First-principles data

niobium chloride NbCl5 [P21/c]; r²SCAN+rVV10; second-order elastic constant C44 10.9 GPa; second-order elastic constant C55 8.5 GPa; second-order elastic constant C66 10.3 GPa; second-order elastic constant C15 3.3 GPa; second-order elastic constant C25 0.7 GPa; second-order elastic constant C35 -2.3 GPa
thallium indium gallium iodide Tl2InGaI4 [P2/m]; r²SCAN + spin-orbit coupling; spin-orbit-induced spin splitting in the valence band 0.00 meV; valence-band spin-splitting strength αv 0.00 eV Å; magnitude of the conduction-band spin splitting 0.00 meV; coefficient α of the linear-in-k spin splitting in the conduction band 0.00 eV Å
calcium cobalt tantalum oxide Ca2CoTaO6 [P21/m]; r²SCAN+U; bulk modulus B0 172 GPa
RuSbO4 [P21/c]; r²SCAN; density-of-states mass of conduction electrons 5.9 m_0; electron effective density of states (Nc) at 300 K 3.6e+20 cm^-3; energy distance to the next-lowest conduction band with the same spin orientation 0.00 eV; mh 5.0 m_0; effective hole mass for density of states calculations 8.1 m_0; effective DOS Nv (T = 300 K) 5.8e+20 cm^-3